First-principles data

## MgAl$_{4}$V$_{3}$O$_{4}$(BO$_{3}$)$_{4}$ (Pm, #6)
r2SCAN+DMFT at 600 K, paramagnetic results
largest instantaneous local moment along one axis by DMFT: 3.01 μB
paramagnet's largest lasting local moment along one axis by DMFT: 2.94 μB
gap of the paramagnet by DMFT: 3.6 eV